First-principles data

When ClF3 on the bare InP(110) surface (coverage 0.68 × 10¹⁴ cm⁻², molecular state) is calculated with r2SCAN+rVV10 (remark: at best metastable, as a reacted form is lower in r2SCAN+rVV10), the deformation energy of the surface is 0.24 eV, the adsorbate distortion energy is 0.97 eV, the interaction energy between the deformed adsorbate and the deformed surface is -2.68 eV, the Ec^nl contribution to E_ads is -0.24 eV, the ΔE_ZPE on adsorption is -0.01 eV and the largest harmonic wavenumber of the adsorbed species is 496 cm^-1.
When SiH(NMe2)3 adsorbed on hydroxylated β-Ga2O3(010), with 5.8 terminal OH and 5.8 bridging OH per nm² (coverage 0.73 × 10¹⁴ cm⁻², molecular state) is calculated with r2SCAN+rVV10, the deformation energy of the surface is 0.05 eV, the adsorbate distortion energy is 0.06 eV, the interaction energy between the deformed adsorbate and the deformed surface is -1.10 eV and the Ec^nl contribution to E_ads is -0.52 eV.
When aniline adsorbed on fluorinated anatase TiO2(001), with 4.7 terminal F per nm² (coverage 0.78 × 10¹⁴ cm⁻², molecular state) is calculated with r2SCAN+rVV10 (remark: the real surface's reconstruction is left out), the deformation energy of the surface is 0.75 eV, the adsorbate distortion energy is 0.04 eV, the interaction energy between the deformed adsorbate and the deformed surface is -2.22 eV and the Ec^nl contribution to E_ads is -0.41 eV.
We ran r2SCAN+rVV10 on iPrOH adsorbed on fluorinated bixbyite In2O3(111), with 3.4 bridging F per nm² (coverage 0.56 × 10¹⁴ cm⁻², molecular state) and found that its deformation energy of the surface is 0.20 eV, its adsorbate distortion energy is 0.06 eV, its interaction energy between the deformed adsorbate and the deformed surface is -1.74 eV and its Ec^nl contribution to E_ads is -0.29 eV.